{"formula": "clean (0001) facet of Ru", "case": "reaction Ru(dmbd)(CO)3 → Ru(dmbd)(CO)2* + CO* (Ru(dmbd)(CO)3 = tricarbonyl(2,3-dimethylbutadiene)ruthenium) at a full inhibitor layer of bis(dimethylamino)dimethylsilane (bound by SiMe2(NMe2)2 → SiC6H17N2* + ½ H2; 1.9 per nm²), less one molecule per cell,, surface cell area 1.57 nm²", "xc": "r2SCAN+rVV10", "atoms-in-molecules (AIM) charge of the reacting C atom at the transition state [e]": 0.45}